Calculations on an As_{i} center in ordered Hf0.5Zr0.5O2 in Cmmm with HSE06 hybrid DFT yield a nearest-neighbour As–O distance, charge state +5 of 1.77 Å, a nearest-neighbour As–O distance, charge state -1 of 2.03 Å, a nearest-neighbour As–Hf distance, charge state -3 of 2.57 Å, a nearest-neighbour As–Hf distance, charge state -4 of 2.56 Å and a nearest-neighbour As–Hf distance, charge state -5 of 2.52 Å.